Computed values

GGA-PBEsol gives PbSi3Ge4 (R3m) (-1.5% biaxial strain in the (0001) plane) a lowest optical phonon at the zone centre (negative if imaginary) of 28.92 cm⁻¹.